First-principles data

DFT-HSE06 gives Mn2InN in P6_3/mmc (remark: not the ground state; doubtful: it includes the strain energy of another functional's geometry) an energy of formation of 0.3 eV per atom.
DFT-r2SCAN predicts that Sr2AgBi in Pm-3m has an energy of formation of -0.6 eV per atom.
DFT-r2SCAN predicts that Ni12Ag3Sn in P4/mmm (remark: doubtful) has an energy of formation of 0.2 eV per atom.
SOGGA predicts that Lu3RuGa2Zn3 in P-62m has an energy of formation of -0.4 eV per atom.
DFT-PBEsol gives La3Ru2NiSn3 in P-62m an energy of formation of -0.6 eV per atom.
DFT (LDA) predicts that Ba3MoS6 in C2/m (remark: doubtful: it includes the strain energy of another functional's geometry) has an energy of formation of -1.4 eV per atom.
DFT-HSE06 predicts that Tl2CdPbS4 in I-42m (remark: doubtful: it includes the strain energy of another functional's geometry) has an energy of formation of -0.3 eV per atom.
RPA@r²SCAN predicts that ScO2 in I41/amd has an energy of formation of -2.7 eV per atom.
DFT-PBEsol gives AgRu in Pm-3m an energy of formation of 0.9 eV per atom.
SevenNet-l3i5 (machine-learned potential) predicts that La4AlSbSe2 in P2/m has an energy of formation of -1.4 eV per atom.
SevenNet-l3i5 (machine-learned potential) predicts that Cd4ZnSe3STe in C2 (C2 order with 50% unlike pairs) has an energy of formation of -0.6 eV per atom.
PET-OMat-S (machine-learned potential) gives PbMn2STe2 in Imm2 (remark: not the ground state) an energy of formation of -0.2 eV per atom.